## S solute atom at the [1-10]-axis Σ3 symmetric tilt CSL boundary on the (112) plane of bcc Mo, A = 0.73 nm² per solute
RPBE results
remark: the same calculation in r2SCAN missed its lab check
segregation energy from a substitutional site in bulk Mo (negative if bound) (most stable site): -0.54 eV